First-principles data

crystal	case	method	remark	energy of the doublet relative to the quartet [kJ mol⁻¹]
gaseous Co(Me-amd)(NH2NH)	Me-amd: N,N'-dimethylacetamidinate	PW6B95-D3(BJ)//ωB97X-D3(BJ)	a ground state's spin is unsure	-4.3